First-principles data

Task: estimate the the RPA on the bulk modulus (on r2SCAN's orbitals) result for tetragonal ZrHfSb in No. 139.
Answer: B$_0$ (RPA) 123 GPa

Q: What does the RPA on the bulk modulus (on r2SCAN's orbitals) give for Cu2ZnSiTe4 in I-4?
A: The B$_0$ (RPA) is 57.4 GPa.

Task: estimate the the RPA on the bulk modulus (on r2SCAN's orbitals) result for orthorhombic ZrSc$_2$N$_3$ in No. 71.
Answer: B$_0$ (RPA) 232 GPa

Q: What does the RPA on the bulk modulus (on PBEsol's orbitals) give for antiperovskite Na$_3$OBr?
A: The B$_0$ (RPA) is 35 GPa.
As measured, Na3OBr (Pm-3m) has a bulk modulus of 58.6 GPa (cubic).